Calculated properties

Ti2RhGa in P4/mmm, No. 123 was studied in r²SCAN, where its net magnetic moment equals 0.35 μB/atom.